DFT results

According to optB86b-vdW, 1L-PtS$_2$ on polar 1L-CuGaP$_2$Se$_6$ (√3×√3-on-1×1 heterostructure, rotation angle θ = 30°, misfit strain in the polar layer, which is polarized away from the PtS$_2$ on its Cu-free side) (remark: not checked against measurements; the polarity is only the starting one, as the polar layer doesn't keep both) has an electrostatic potential step (vacuum above minus below) of -0.463 V.